formula; symmetry; theory; remark; energy of formation [eV/atom]; expt.
intermetallic NbTaMo4; Cmmm, #65; r2SCAN+SOC; -; -0.15; -
MgZn5Se4Te2; P31m; AM05; -; -0.58; -
yttrium iridium phosphide (YIrP2); I-4m2, #119; LDA; -; -1.08; -
titanium oxide (TiO2); Pmmn, #59; GGA-PBEsol; doubtful; -3.08; TiO2 (phase not stated): formation enthalpy = -3.264 eV/atom (298 K)
LuSbO3; R3m, #160; rVV10; -; -2.56; -
intermetallic HfIn2Al; I-4m2, #119; AM05; -; -0.17; -
LiCu6In; P-6m2; GGA-PBEsol; -; 0.00; -
Al2ZnSe3Te; P1, #1; rSCAN; doubtful: it includes the strain energy of another functional's geometry; -0.88; -
intermetallic LaPd2Pt2Ag; Imm2, #44; HSE; -; -0.76; -
CsRb2InCl6; R3; HSE; -; -1.79; -
intermetallic Y2WMo; P4mm, #99; r2SCAN+SOC; -; 0.24; -
GaCdPSe; R3m, #160; GGA-PBEsol; -; -0.41; -